First-principles data

Task: estimate the DFT (r2SCAN) result for Ga3Ni2Sc3 [P-62m].
Answer: L* value 78, CIELAB a* 4, CIELAB b* 3 and C* 5